Relaxed structures from a DFT study of an ordered monolayer of the phosphonic acid C6H7O3P (R-PO(OH)2 → RPO3H* + ½ H2, R = phenyl) on bare Pt(111)

They can include metastable forms, forms that only their symmetry keeps from distorting, and reference structures, such as a clean host or a free molecule. Many lattices were held, and may come from another functional. Learned potentials proposed many of the starting structures, and made any amorphous part.

A slab (12 C, 12 H, 6 O, 2 P and 24 Pt atoms), relaxed in rev-vdW-DF2 with the first 12 atoms held:
56
Lattice="-8.3268 0 0 0 -4.8075 0 0 0 36" pbc="T T F"
Pt -5.551 -3.205 1
Pt -2.776 -3.205 1
Pt 0 -3.205 1
Pt -6.939 -0.801 1
Pt -4.163 -0.801 1
Pt -1.388 -0.801 1
Pt -6.939 -4.006 3.266
Pt -4.163 -4.006 3.266
Pt -1.388 -4.006 3.266
Pt -5.551 -1.603 3.266
Pt -2.776 -1.603 3.266
Pt 0 -1.603 3.266
Pt -6.552 -2.644 5.563
Pt -3.77 -2.628 5.598
Pt -0.988 -2.624 5.574
Pt -7.932 -0.23 5.613
Pt -5.151 -0.217 5.562
Pt -2.381 -0.235 5.563
Pt -7.325 -3.792 7.937
Pt -4.541 -3.781 7.912
Pt -1.759 -3.783 7.881
Pt -5.927 -1.378 7.871
Pt -3.162 -1.394 7.912
Pt -0.369 -1.379 7.941
O -4.593 -3.932 10.076
O -0.41 -1.525 10.129
O -3.11 -1.277 10.121
O -7.267 -3.662 10.155
O -2.084 -3.766 10.416
H -2.315 -2.78 10.41
O -6.231 -1.336 10.536
H -6.47 -0.354 10.47
P -3.397 -4.681 10.654
P -7.531 -2.261 10.718
C -3.612 -4.801 12.431
H -0.713 -4.141 12.353
H -4.965 -3.117 12.512
C -7.744 -2.417 12.499
H -2.281 -1.691 12.658
C -0.241 -3.424 13.027
H -6.452 -0.741 12.967
C -4.45 -3.89 13.089
C -2.938 -0.98 13.165
C -7.111 -1.515 13.367
C -0.445 -3.504 14.405
C -4.619 -3.974 14.471
C -3.111 -1.057 14.547
C -7.313 -1.607 14.744
H -1.09 -4.288 14.805
H -5.278 -3.263 14.974
H -2.59 -1.835 15.109
C -3.951 -0.152 15.2
C -8.148 -2.596 15.264
H -6.816 -0.895 15.407
H -8.31 -2.665 16.344
H -4.088 -0.219 16.283

A slab (12 C, 12 H, 6 O, 2 P and 24 Pt atoms), relaxed in rev-vdW-DF2 with the first 12 atoms held:
56
Lattice="-8.3268 0 0 0 -4.8075 0 0 0 36" pbc="T T F"
Pt -5.551 -3.205 1
Pt -2.776 -3.205 1
Pt 0 -3.205 1
Pt -6.939 -0.801 1
Pt -4.163 -0.801 1
Pt -1.388 -0.801 1
Pt -6.939 -4.006 3.266
Pt -4.163 -4.006 3.266
Pt -1.388 -4.006 3.266
Pt -5.551 -1.603 3.266
Pt -2.776 -1.603 3.266
Pt 0 -1.603 3.266
Pt -4.17 -2.034 5.532
Pt -8.325 -4.416 5.594
Pt -5.571 -4.427 5.599
Pt -2.767 -4.432 5.587
Pt -6.956 -2.009 5.581
Pt -1.366 -2.015 5.566
Pt -4.167 -4.564 7.93
Pt -1.431 -4.551 7.917
Pt -2.798 -2.159 7.866
Pt -5.537 -2.148 7.891
Pt 0 -2.148 7.903
Pt -6.904 -4.55 7.954
O -0.033 -2.279 9.988
O -7.049 -4.495 10.108
O -1.297 -4.517 10.093
O -4.279 -4.601 10.287
P -0.007 -3.738 10.51
H -4.79 -3.189 10.535
H -1.936 -1.007 10.513
O -5.111 -2.206 10.586
O -2.649 -1.734 10.752
P -4.064 -1.109 11.01
H -7.085 -1.814 12.231
C -0.062 -3.538 12.297
H -5.605 -4.043 12.678
H -1.396 -0.392 12.673
C -4.218 -0.897 12.786
C -7.67 -2.478 12.874
C -0.841 -4.369 13.111
H -2.851 -2.53 13.208
C -5.046 -4.716 13.333
C -3.505 -1.763 13.632
C -7.732 -2.262 14.251
C -0.911 -4.14 14.487
C -5.15 -4.59 14.719
H -7.175 -1.432 14.689
C -3.622 -1.634 15.015
H -1.529 -4.792 15.108
H -5.786 -3.808 15.137
C -0.194 -3.087 15.057
C -4.441 -0.642 15.56
H -3.065 -2.313 15.665
H -0.251 -2.904 16.134
H -4.524 -0.536 16.645

A slab (12 C, 12 H, 6 O, 2 P and 24 Pt atoms), relaxed in rev-vdW-DF2 with the first 12 atoms held:
56
Lattice="-8.3268 0 0 0 -4.8075 0 0 0 36" pbc="T T F"
Pt -5.551 -3.205 1
Pt -2.776 -3.205 1
Pt 0 -3.205 1
Pt -6.939 -0.801 1
Pt -4.163 -0.801 1
Pt -1.388 -0.801 1
Pt -6.939 -4.006 3.266
Pt -4.163 -4.006 3.266
Pt -1.388 -4.006 3.266
Pt -5.551 -1.603 3.266
Pt -2.776 -1.603 3.266
Pt 0 -1.603 3.266
Pt -5.544 -4.39 5.588
Pt -2.772 -4.385 5.58
Pt -0.006 -4.381 5.601
Pt -6.951 -1.978 5.563
Pt -4.162 -1.991 5.554
Pt -1.375 -1.977 5.573
Pt -6.939 -4.464 7.925
Pt -4.181 -4.507 7.914
Pt -1.374 -4.478 7.936
Pt -5.541 -2.085 7.879
Pt -2.796 -2.094 7.879
Pt -0.009 -2.066 7.916
O -4.092 -4.696 10.08
O -0.006 -2.183 10.146
O -1.5 -4.481 10.17
O -6.844 -4.341 10.204
H -1.655 -2.268 10.344
O -5.806 -2.027 10.332
O -2.627 -1.968 10.293
H -5.996 -1.035 10.389
P -2.762 -0.387 10.635
P -7.107 -2.923 10.691
C -2.887 -0.353 12.427
C -7.184 -2.879 12.484
H -4.233 -2.052 12.493
H -0.17 -1.16 12.506
H -1.564 -3.472 12.672
H -5.838 -4.554 12.768
C -7.945 -1.883 13.113
C -3.705 -1.293 13.077
C -2.199 -4.201 13.178
C -6.443 -3.785 13.256
C -7.986 -1.813 14.505
C -3.826 -1.264 14.466
C -2.321 -4.18 14.568
C -6.485 -3.705 14.648
H -4.46 -2.001 14.963
H -0.26 -1.037 14.984
H -1.781 -3.424 15.142
H -5.913 -4.42 15.242
C -3.133 -0.306 15.213
C -7.259 -2.725 15.273
H -3.228 -0.288 16.303
H -7.295 -2.67 16.365

A slab (12 C, 12 H, 6 O, 2 P and 28 Pt atoms), relaxed in rev-vdW-DF2 with the first 14 atoms held:
60
Lattice="-9.7146 -2.4037 0 0 -4.8075 0 0 0 36" pbc="T T F"
Pt -6.939 -5.609 1
Pt -4.163 -5.609 1
Pt -8.327 -3.205 1
Pt -5.551 -3.205 1
Pt -2.776 -3.205 1
Pt 0 -3.205 1
Pt -1.388 -0.801 1
Pt -8.327 -6.41 3.266
Pt -6.939 -4.006 3.266
Pt -4.163 -4.006 3.266
Pt -1.388 -4.006 3.266
Pt -5.551 -1.603 3.266
Pt -2.776 -1.603 3.266
Pt 0 -1.603 3.266
Pt -8.302 -4.793 5.535
Pt -9.7 -2.407 5.518
Pt -4.149 -2.391 5.549
Pt -1.39 -2.396 5.513
Pt -5.539 -4.818 5.565
Pt -2.788 -4.781 5.569
Pt -6.944 -2.386 5.575
Pt -9.706 -5.584 7.778
Pt -5.519 -3.175 7.801
Pt -1.351 -0.769 7.797
Pt -6.92 -5.578 7.885
Pt -4.139 -5.574 7.895
Pt -8.333 -3.172 7.869
Pt -2.722 -3.174 7.888
O -4.2 -5.799 10.012
O -6.984 -5.49 10.044
O -8.55 -3.408 9.983
O -2.524 -2.994 10.124
H -2.056 -4.492 10.567
H -6.357 -2.227 10.608
P -7.409 -4.154 10.689
P -3.012 -1.657 10.715
O -6.156 -3.185 10.849
O -1.781 -0.643 10.759
H -9.199 -6.215 11.594
C -7.952 -4.596 12.338
H -4.987 -5.184 12.425
C -3.501 -1.949 12.421
C -8.863 -5.658 12.476
H -2.104 -3.574 12.71
C -4.497 -1.158 13.011
C -2.864 -2.944 13.173
H -6.78 -3.088 13.355
C -7.499 -3.903 13.468
C -9.307 -6.02 13.746
H -0.276 -4.463 13.857
C -4.85 -1.371 14.344
C -3.211 -3.142 14.51
C -7.963 -4.265 14.734
H -5.633 -5.565 14.795
C -8.866 -5.321 14.874
H -2.715 -3.927 15.087
C -4.206 -2.358 15.095
H -7.615 -3.716 15.614
H -9.222 -5.609 15.867
H -4.486 -2.52 16.14

A slab (12 C, 12 H, 6 O, 2 P and 28 Pt atoms), relaxed in rev-vdW-DF2 with the first 14 atoms held:
60
Lattice="-5.5512 -4.8075 0 1.3878 -7.2112 0 0 0 36" pbc="T T F"
Pt -4.163 -10.416 1
Pt -2.776 -8.012 1
Pt 0 -8.012 1
Pt -4.163 -5.609 1
Pt -1.388 -5.609 1
Pt -2.776 -3.205 1
Pt 0 -3.205 1
Pt -4.163 -8.814 3.266
Pt -1.388 -8.814 3.266
Pt -2.776 -6.41 3.266
Pt 0 -6.41 3.266
Pt -4.163 -4.006 3.266
Pt -1.388 -4.006 3.266
Pt 0 -1.603 3.266
Pt -2.749 -9.62 5.521
Pt -1.367 -7.197 5.525
Pt -5.531 -4.822 5.534
Pt -4.162 -7.208 5.56
Pt -2.77 -4.814 5.565
Pt 0.004 -4.806 5.556
Pt -1.377 -2.426 5.584
Pt -4.12 -10.441 7.799
Pt -2.723 -8.032 7.799
Pt 0.026 -8.015 7.831
Pt -4.168 -5.628 7.883
Pt -1.336 -5.649 7.861
Pt -2.742 -3.181 7.877
Pt 0.07 -3.237 7.895
O -1.558 -5.575 10.003
O -4.105 -5.517 10.013
O 0.159 -3.202 9.989
O -2.82 -3.293 10.064
H -2.444 -9.392 10.522
P -2.826 -4.797 10.491
H -0.199 -5.652 10.719
O -2.985 -8.596 10.893
P -4.547 -8.719 11.029
O 0.734 -5.465 11.117
H -0.2 -1.347 11.626
H -2.016 -6.894 12.295
C -2.718 -4.844 12.284
H -1.971 -10.007 12.592
C 0.557 -3.134 12.581
C -0.019 -1.854 12.577
C -2.276 -6.025 12.905
C -3.049 -3.728 13.066
H -4.339 -9.616 13.791
C -4.761 -8.607 13.794
H 0.626 -7.441 13.779
C -0.329 -1.234 13.787
C -2.186 -6.087 14.294
C -2.961 -3.803 14.456
H -1.85 -7.011 14.772
C 0.472 -3.173 14.998
C -0.078 -1.888 14.995
C -2.534 -4.98 15.071
H -3.213 -2.927 15.06
H 0.649 -3.692 15.943
H -0.315 -1.396 15.942
H -2.465 -5.034 16.16

A slab (12 C, 12 H, 6 O, 2 P and 28 Pt atoms), relaxed in rev-vdW-DF2 with the first 14 atoms held:
60
Lattice="-9.7146 -2.4037 0 0 -4.8075 0 0 0 36" pbc="T T F"
Pt -6.939 -5.609 1
Pt -4.163 -5.609 1
Pt -8.327 -3.205 1
Pt -5.551 -3.205 1
Pt -2.776 -3.205 1
Pt 0 -3.205 1
Pt -1.388 -0.801 1
Pt -8.327 -6.41 3.266
Pt -6.939 -4.006 3.266
Pt -4.163 -4.006 3.266
Pt -1.388 -4.006 3.266
Pt -5.551 -1.603 3.266
Pt -2.776 -1.603 3.266
Pt 0 -1.603 3.266
Pt -8.296 -4.422 5.535
Pt -0.002 -4.426 5.536
Pt -1.421 -2.018 5.534
Pt -5.537 -4.392 5.642
Pt -2.802 -4.408 5.574
Pt -6.916 -2.007 5.573
Pt -4.18 -1.987 5.638
Pt -0.006 -2.207 7.828
Pt -6.975 -4.586 7.923
Pt -1.363 -4.603 7.859
Pt -8.364 -2.201 7.86
Pt -2.757 -2.179 7.919
Pt -4.186 -4.537 7.987
Pt -5.547 -2.135 7.984
O -7.321 -4.767 10.166
O -4.029 -4.4 10.169
O -2.385 -2.355 10.159
O -5.673 -2 10.164
O -1.495 -4.719 10.308
O -8.203 -2.324 10.335
H -7.924 -3.303 10.377
H -1.772 -0.891 10.361
P -6.95 -6.163 10.682
P -2.748 -3.753 10.674
C -6.922 -6.12 12.476
C -2.741 -3.717 12.468
H -8.362 -4.506 12.622
H -5.497 -2.929 12.632
H -1.29 -2.111 12.585
H -4.167 -5.33 12.652
C -1.892 -2.83 13.147
C -7.749 -5.225 13.172
C -3.516 -4.636 13.189
C -6.132 -2.23 13.182
C -1.827 -2.862 14.54
C -7.778 -5.248 14.566
C -3.445 -4.662 14.582
C -6.166 -2.247 14.577
H -4.049 -5.384 15.136
H -8.408 -4.537 15.105
H -5.549 -2.966 15.119
H -1.178 -2.158 15.067
C -6.989 -6.162 15.269
C -2.601 -3.776 15.258
H -2.547 -3.797 16.349
H -7.013 -6.175 16.362

A slab (6 C, 6 H, 3 O, 1 P and 16 Pt atoms), relaxed in rev-vdW-DF2 with the first 8 atoms held:
32
Lattice="-5.5512 0 0 0 -4.8075 0 0 0 36" pbc="T T F"
Pt -2.776 -3.205 1
Pt 0 -3.205 1
Pt -4.163 -0.801 1
Pt -1.388 -0.801 1
Pt -4.163 -4.006 3.266
Pt -1.388 -4.006 3.266
Pt -2.776 -1.603 3.266
Pt 0 -1.603 3.266
Pt -4.261 -2.461 5.544
Pt -1.469 -2.491 5.542
Pt -2.861 -0.076 5.52
Pt -0.074 -0.063 5.62
Pt -3.045 -3.405 7.815
Pt -1.686 -0.997 7.837
Pt -0.308 -3.41 7.94
Pt -4.442 -0.995 7.902
O -4.147 -1.271 9.984
O -0.339 -3.215 10.132
H -0.644 -4.767 10.798
P -5.268 -1.955 10.787
O -0.847 -0.893 11.13
H -3.177 -3.823 11.215
C -3.493 -3.466 12.201
C -4.535 -2.527 12.315
H -2.072 -4.689 13.251
C -2.872 -3.952 13.348
C -4.949 -2.081 13.576
H -0.203 -1.348 13.656
C -3.286 -3.506 14.608
C -4.322 -2.576 14.721
H -2.8 -3.893 15.507
H -4.645 -2.23 15.706

A slab (6 C, 6 H, 3 O, 1 P and 16 Pt atoms), relaxed in rev-vdW-DF2 with the first 8 atoms held:
32
Lattice="2.7756 4.8075 0 -2.7756 4.8075 0 0 0 36" pbc="T T F"
Pt 0 1.603 1
Pt -1.388 4.006 1
Pt 1.388 4.006 1
Pt 0 6.41 1
Pt 0 3.205 3.266
Pt -1.388 5.609 3.266
Pt 1.388 5.609 3.266
Pt 0 8.012 3.266
Pt 1.38 2.4 5.542
Pt -0.004 4.787 5.54
Pt 1.386 7.207 5.542
Pt -0.003 9.585 5.575
Pt -0.011 1.59 7.816
Pt -0.01 6.396 7.8
Pt -1.406 3.994 7.905
Pt 1.383 3.993 7.905
O -1.305 3.908 10.024
O 1.293 3.914 10.025
H -0.007 6.528 10.389
P -0.007 4.326 10.746
O -0.011 5.874 11.133
H -0.01 1.557 11.424
C -0.007 3.527 12.344
C -0.008 2.122 12.36
C -0.005 4.247 13.547
H -0.004 5.337 13.526
H -0.008 0.354 13.589
C -0.006 1.446 13.578
C -0.004 2.163 14.778
C -0.003 3.56 14.762
H -0.003 1.628 15.731
H -0.001 4.122 15.699

A slab (6 C, 6 H, 3 O, 1 P and 16 Pt atoms), relaxed in rev-vdW-DF2 with the first 8 atoms held:
32
Lattice="-5.5512 0 0 0 -4.8075 0 0 0 36" pbc="T T F"
Pt -2.776 -3.205 1
Pt 0 -3.205 1
Pt -4.163 -0.801 1
Pt -1.388 -0.801 1
Pt -4.163 -4.006 3.266
Pt -1.388 -4.006 3.266
Pt -2.776 -1.603 3.266
Pt 0 -1.603 3.266
Pt -4.038 -2.468 5.549
Pt -1.276 -2.504 5.539
Pt -5.434 -0.089 5.524
Pt -2.667 -0.074 5.62
Pt -5.208 -3.453 7.826
Pt -1.018 -1.045 7.839
Pt -2.397 -3.467 7.924
Pt -3.815 -1.052 7.921
O -2.252 -3.145 10.034
O -3.975 -1.171 10.121
H -4.393 -4.467 10.625
P -3.44 -2.482 10.743
O -4.654 -3.51 10.838
H -1.129 -3.299 12.287
C -2.913 -2.082 12.412
H -4.598 -0.77 12.811
C -1.729 -2.639 12.918
C -3.674 -1.206 13.202
C -1.315 -2.318 14.212
C -3.246 -0.883 14.489
H -0.39 -2.748 14.605
C -2.067 -1.438 14.995
H -3.831 -0.186 15.096
H -1.73 -1.176 16.001
